Simulation summary

We ran TM on a bismuth substitutional on selenium in a sheet of AgP2ScSe6 (1 in every 18 substituted) (remark: doubtful) and found that its work function is 5.04 eV. We ran HSE on the (100) surface of YMn2Si2 [I4/mmm] (5.8 Å film) and found that its theoretical band gap is 0.00 eV. When the (110) surface of CuIn3 [P21/m] (3.5 Å film) is calculated with HSE, the density of states within about 0.2 eV of the Fermi level is 0.356 states/eV per atom. When the (010) surface of PtGeSb [P21/c] (6.4 Å film) is calculated with r²SCAN, the ionization energy is 4.53 eV.